Calculations on a Zn atom (bonded to 4 O; 2.47 Å from the defect) at interstitial H (charge -1; as H on metal; nearest metals Zn at 1.6 Å, Zn at 1.7 Å, Zn at 2.3 Å, Zn at 2.5 Å and Ga at 2.9 Å) in amorphous Ga-Zn oxide (Ga:Zn = 1:2) with HSE06 on r2SCAN geometries (remark: such values missed their lab check; a learned potential made the glass; usually not the lowest form at this charge) yield a C_Q(⁶⁷Zn) of -15.2 MHz.